DFT results

1. interstitial chlorine in amorphous indium gallium zinc oxide (In:Ga:Zn = 1:3:2), at a site where it rests at charge -1 as a chloride ion, with Cl bonded to Zn at 2.56 Å, In at 2.56 Å, Zn at 2.65 Å, Zn at 2.74 Å, Fermi level at the conduction band minimum, against ½Cl2: HSE06 (relaxed in HSE06) (remark: a learned potential made the glass; not checked against measurements; one site in one model) defect formation energy E^f[X^q] for q = -1 -0.33 eV
2. SiH on the (110) surface of molybdenum: r2SCAN+rVV10//rev-vdW-DF2 (remark: the same calculation in rev-vdW-DF2 missed its lab check) formation energy ΔE_f with respect to gaseous SiH₄ and H₂ -1.63 eV